ωB97M-V/SMD//B3LYP-D4 gives the aqueous cleavage of the Zn-O bond of Zn(OH)(H2O)2-OIn(OH)2(H2O) (a cluster model of an oxide of In, Ga, Zn or Sn, such as IGZO or ITO) by H2O2 (keeping its O-O bond) (3 additional explicit water molecules, 1 M etchant, pathway in which the metal first binds the incoming group) (remark: this method missed its lab check; the metal has fewer neighbors than in many solids, so may react far more easily than its film; the metal may hold too few waters; ωB97M-V's barriers on metals are below measured ones; forms with a further bridge, which can be much lower, were left out) a gas-phase electronic contribution to ΔG‡ at 25 °C of -10.1 kJ mol⁻¹, a continuum solvation contribution to ΔG‡ at 25 °C of 45.8 kJ mol⁻¹, a zero-point energy contribution to the Gibbs free energy of activation at 25 °C of -2.2 kJ mol⁻¹ and a contribution of the entropy of activation to ΔG‡ at 25 °C (−TΔS‡) of 1.1 kJ mol⁻¹.
PBEsol on rescaled r2SCAN geometries predicts that interstitial O (O$_\text{i}$) in hexagonal NbSi$_{2}$ (P6$_{2}$22) (P_O$_{2}$ = 1 bar, solid solution only, compounds not considered) (remark: not checked against measurements) has a log10 of the oxygen solubility (atoms per host atom) at 400 °C of -2.3 and a log10 of the oxygen solubility (atoms per host atom) at 800 °C of -3.2.
harmonic transition-state theory on optB88-vdW//rev-vdW-DF2 gives the reaction CH3N(CH3)NH* → N(CH3)2* + NH* on Hf/N-terminated HfN(100) (remark: the same calculation in rev-vdW-DF2 missed its lab check on barriers) a log10 k$_{f}$(200 °C) in s⁻¹ of 6.9, a log10 k$_{f}$(300 °C) in s⁻¹ of 8.1, a log10 k$_{f}$(400 °C) in s⁻¹ of 9.0 and a log10 of the reverse reaction rate per site in s⁻¹ at unit coverages and 300 °C of -5.4.
optB88-vdW//rev-vdW-DF2 predicts that bond scission in HCOOH* to give HCO* and OH* on Ru(10-15) with a pre-existing CO adlayer of density 8.9 nm⁻² (slab cell with a surface area of 1.35 nm²) (remark: the same calculation in rev-vdW-DF2 missed its lab check on clean surfaces' barriers; the barrier may be too high, as the path starts above the reactants' lowest state; the layer rearranges into a higher form than its reference, and a lower one may exist; the search may have missed a lower arrangement of the layer; any barrier to entering the layer is left out) has a saddle-point energy with respect to the gaseous reactant of 0.22 eV.
RPBE on r2SCAN geometries predicts that a Pt-on-Al substitution (PtAl) in cubic ScAl (Pm-3m) (remark: not checked against measurements) has a dissolution energy of Pt with elemental bulk Pt and Al as reference states of -1.32 eV.
DFT-PBEsol gives Ge at the Ir/TiN coincidence phase boundary with (111) planes facing each other and Ti-terminated TiN (areal solute density 1/1.02 nm⁻², commensurate 16:13 surface cells, θ = 13.9°, ε(TiN) = 0.8%, 0.8%) (remark: the same calculation in r2SCAN missed its lab check; an idealized interface, with no sites tried inside the TiN; the conductor would break within itself first) a free-surface minus interface segregation energy per solute atom (Rice-Wang, negative = embrittling), with the solute on the Ir fracture surface of -1.53 eV.
r2SCAN+rVV10 predicts that initially bare anatase TiO2(001), after adsorbing 7.0 HCl per nm² (1.28 nm² cell) (remark: a rebuilt layer, which a real surface needn't reach; from a provisional projection; the starting surface has a lower form) has an average Cl–H ICOHP of added Cl bonded to 1 H of -7.46 eV and a mean Cl-H bond order (ICOBI) for added Cl bonded to 1 H of 0.83.
r2SCAN molecular dynamics predicts that the recoil ejection of Br from the surface of initially bare Si(100), with buckled dimers (p(2×2)), then modified (added HBr: 6.8 per nm²) (kick along the outward normal to the Br atom, which has 1 Br-Si bond to the surface and is outermost, 1.18 nm² cell at 0 K, one trajectory after a recoil of 4.076 eV) (remark: may be off, as the trajectory didn't conserve energy well) has an increase in potential energy at t = 18.39 fs of 0.49 eV, an increase in potential energy at t = 35.99 fs of 0.94 eV, an increase in potential energy at t = 57.99 fs of 1.34 eV, an increase in potential energy at t = 88.79 fs of 2.26 eV, an increase in potential energy at t = 126.19 fs of 3.04 eV and an increase in potential energy at t = 394.59 fs of 3.13 eV.
r2SCAN+rVV10 with HSE06 band edges gives a Sn-on-Se substitution (SnSe) in tetragonal MgZnSe$_{2}$ (P-4m2) (alloy with an ordered atomic arrangement) (remark: such peaks were too low in GaN) a free-to-bound emission peak (radiative electron capture, initial q = +1) of 1.10 eV.
DFT-r2SCAN predicts that F on O's site next to Si on Hf's site in HfSiO4 (I41/amd) (in its lowest form at each charge) (remark: not checked against measurements) has a relaxation volume (charge state +1, electron reservoir at the VBM) of -6.4 Å3, a relaxation volume (charge state +1, electron reservoir at the CBM) of -2.4 Å3, a linear strain dependence of the formation energy under in-plane biaxial tension on (001), defect charge +1, Fermi level pinned at the valence band edge of 305 meV/%, a lowest slope of formation energy vs. tensile strain among defect orientations, uniaxial stress along [100], charge +1, Fermi level at the valence band maximum of 64 meV/% and a formation energy change per unit tensile strain under [100] uniaxial stress, highest value over orientations, q = +1, E$_{F}$ at the valence band maximum of 225 meV/%.
DFT-PBEsol predicts that the band of the bend of OH bonded to two Zn (the higher in wavenumber of 2 such; one mode per cell) at the reacting site after the step O-H* + MoO2Cl2 → O-MoO2Cl* + HCl on a-InGaZnO$_{4}$ (6.9 OH/nm²) (1.2 nm² per periodic cell) (remark: not checked against measurements; one small patch, and a learned potential made the glass; the product may have lower forms) has an integrated IR absorption intensity per cell, polarised along the surface normal of 0.2 km/mol.
r2SCAN+rVV10 predicts that the band of the bend of CH bonded to two C (mixed with the C-C stretch of CH bonded to two C; the 2nd highest in wavenumber of 6 such; one mode per cell) at the reacting site after the step O-H* + SiPh(OMe)3 → O-SiPh(OMe)2* + MeOH on amorphous SiO2 with 4.1 OH per nm² (1.5 nm² cell) (remark: one small patch, and a learned potential made the glass; the product may have lower forms) has a share of the assigned vibration in the band of 63 %.
PBE0-D3(BJ)//ωB97X-D3(BJ) predicts that the gas-phase protolysis MgCp2 + HI → MgCpI + CpH (remark: the same calculation in ωB97M-V missed its lab check on activation energies) has a Δ‡H at 298 K (singlet PES, referenced to separated reactants) of 15.7 kJ mol⁻¹.
HSE06 on r2SCAN+rVV10 geometries predicts that t-Hf$_{0.5}$Zr$_{0.5}$O$_{2}$ (P42/nmc) (lattice-matched to the polar phase's (101) plane under +2% biaxial strain, own minimum-energy orientation, cation disorder from a single Hf$_{16}$Zr$_{16}$O$_{64}$ SQS) (remark: the same calculation in r2SCAN+rVV10 missed its lab check; the tetragonal cell is distorted, and is tetragonal only on average) has a film energy relative to the polar orthorhombic phase (Pca2_1) film of 37.3 meV per formula unit.
DFT-PBEsol predicts that Zn_4 cluster adsorbed on Cu(111) (non-reacted adsorption configuration) (remark: the same calculation in r2SCAN+rVV10 missed its lab check; a larger cell may hold a lower, longer shape) has an energy of the heaped or upright form relative to the flat-lying form of 0.36 eV.
DFT-r2SCAN predicts that the O–H complex (O$_\text{i}$–H$_\text{i}$) in bixbyite In$_{2}$O$_{3}$ (μ$_{tot}$(q = +2) = 1 μB, μ$_{tot}$(q = +1) = 0 μB, q = +1 in a metastable atomic configuration) (remark: the pair isn't bound at some charges; the host also self-traps holes; such energies were too low in their lab check) has a vertical excitation energy from the VBM to the defect level, initial charge state +2 of 1.08 eV.
PBE0-D3(BJ) on r2SCAN+rVV10 geometries gives the reaction Zr-O + HBr → Zr-Br + H-O of one molecule with one Zr-O bond in amorphous ZrO2 (at one 2.18 Å bond picked as typical, with the attacked Zr bonded to 7 O, and the leaving O to 3 Zr at angles of 102° and 103° to the bond) (remark: a learned potential made the glass) a calculated gamma-point energy gap of the simulation cell before exposure to the molecule of 5.95 eV and a calculated Γ-point electronic gap of the cell in the initial state (molecule in place, not yet reacted) of 5.77 eV.
RPBE on rescaled r2SCAN geometries predicts that a freestanding 0.85 nm (01-12) film of trigonal Pt$_{2}$Al$_{3}$ (P-3m1) (12-atomic-layer-thick film) (remark: not checked against measurements) has an E − E$_{bulk}$ per atom at 0 K of 0.322 eV/atom and an excess energy per unit nominal surface area at 0 K of 1.34 J/m².
DFT-r2SCAN gives an O atom (bonded to 1 In and 3 Zn; 3.11 Å from the defect) at interstitial H (charge -1; as a hydroxyl; nearest metals Zn at 2.3 Å, Zn at 2.4 Å, In at 2.8 Å, Zn at 3.0 Å and In at 3.0 Å) in amorphous oxide of In and Zn in the atomic ratio 1:2 (remark: not checked against measurements; a learned potential made the glass; it may ionize in a larger cell; metals trap two of the electrons, and in HSE06 such forms are almost never as stable as charge +1; without the cell's charged background, about 0.2 eV higher per unit of positive charge; with the core hole its sign may differ) a ΔE$_{B}$(O 1s, initial state) with respect to the pristine-film O average of 0.19 eV and an initial-state O 1s core-level binding energy shift relative to the same atom in the defect-free structure of -0.01 eV.
r2SCAN on HSE06 geometries predicts that Cl on O's site next to Ge on Al's site in α-Al2O3 (R-3c) (charge -1, spin 1/2, about C1 symmetry, nucleus: O with 3 Al at 1.78 to 1.88 Å, 2.87 Å from the atom with the most spin) has an oxygen-17 quadrupole coupling constant (QCC) of 3.50 MHz and a local spin population from Voronoi analysis of 0.029 electrons.
r2SCAN ΔSCF on r2SCAN+rVV10 geometries gives a C atom (in C8H18HfO2; bonded to O and 3 C; one of 2 alike) of the adsorbed product of the step O-H* + O-Hf(OtBu)3* → (O)2Hf(OtBu)2* + tBuOH (earlier: Hf(OtBu)4 binds at O-H and loses OtBu as tBuOH) on hydroxylated monoclinic HfO2(-111), with 2.3 terminal OH and 2.3 bridging OH per nm² (coverage 0.76 per nm²) (remark: its lab check passed, but had no case like this; the product may have lower forms) a C 1s binding energy (referenced to the vacuum level of the adsorbate-free surface, calibrated to one measured line) of 291.35 eV.
r2SCAN with a full core hole gives an O atom (of a hydroxyl; neighbours Zn at 2.01 Å (which has 4 O), Zn at 2.01 Å (4 O), Ga at 2.03 Å (5 O); H at 0.997 Å; 1.0 Å from the defect) at interstitial H (charge +1; as a hydroxyl; nearest metals Zn at 2.3 Å, Zn at 2.4 Å, Ga at 2.5 Å, Zn at 2.6 Å and Ga at 2.7 Å) in non-crystalline In–Ga–Zn oxide with [In]:[Ga]:[Zn] = 1:3:6 (remark: such values missed their lab check; a learned potential made the glass) an O K-edge XANES onset shift (same atom, with defect minus without) of 1.76 eV and an O K-edge XANES centroid shift (same atom, with defect minus without) of 0.72 eV.
HSE06 on r2SCAN geometries predicts that an In atom (bonded to 6 O; 2.88 Å from the defect) at interstitial H (charge +1; as a hydroxyl; nearest metals Zn at 2.4 Å, In at 2.6 Å, Zn at 2.8 Å, In at 2.9 Å and In at 2.9 Å) in amorphous oxide of In and Zn in the atomic ratio 2:1 (remark: such values missed their lab check, which had only other elements; a learned potential made the glass) has a ¹¹⁵In NMR quadrupolar coupling parameter C_Q of 332 MHz.
ωB97X-D3(BJ) gives the vapor-phase conversion of RuH$_{2}$(PF$_{3}$)$_{3}$ into RuH$_{3}$(SiH$_{3}$)(PF$_{3}$)$_{3}$ via SiH$_{4}$ oxidative addition (remark: an atom bridges the metal and another atom in the product; the path may end in a higher isomer of the product) a Hirshfeld partial charge on Ru in the reaction product of 0.00 e.